First-principles data

When the etch step (*O)3SiF + CH3F(g) → (*O)2SiF2 + *OCH3 (CH3F breaking the Si-O back bond) on amorphous SiO2 with 4.1 × 10¹⁴ F atoms/cm² (reacting Si: initial d(Si-F) = 1.56 Å, d(Si-O) = 1.61, 1.62, 1.64 Å, 1.61 Å bond broken, 1.45 nm² supercell) is calculated with HSE06-D3(BJ)//r2SCAN+rVV10 with a CCSD(T) cluster correction (remark: r2SCAN+rVV10 missed its lab check on barriers; one patch of a glass that a learned potential made; one site of one small amorphous model; other bonds change too; the surface is metastable, as it has a lower form), the forward barrier from the adsorbed state is 2.92 eV, the TS energy relative to isolated reactants is 2.62 eV, the E_a,rev (from an intermediate) is 1.97 eV and the overall activation barrier ΔE‡ (largest uphill difference between any state and a subsequent one) is 2.92 eV.
When the reaction SiH(NMe2)3 → SiH(NMe2)2* + NMe2* (dissociative adsorption) on bare β-Si3N4(0001) (1.50 nm² supercell) is calculated with RPBE//r2SCAN+rVV10 (remark: r2SCAN+rVV10 missed its lab check on barriers; a higher saddle may lie on the way), the forward barrier from the adsorbed state is 0.35 eV, the TS energy relative to isolated reactants is -0.41 eV and the activation barrier for the reverse reaction is 0.01 eV.